DFT results

| formula | symmetry | functional | result |
|---|---|---|---|
| cubic Ar (111)/rhombohedral Sb<sub>2</sub>Te<sub>3</sub> (0001) | - | r2SCAN+rVV10 | work of separation 0.118 J/m²; shortest distance across 3.95 Å; interface dipole -0.0872 eV |
| cubic Sc<sub>2</sub>ZnSe<sub>4</sub> | Fd-3m | r2SCAN | shear modulus 30 GPa; Young's modulus 78 GPa |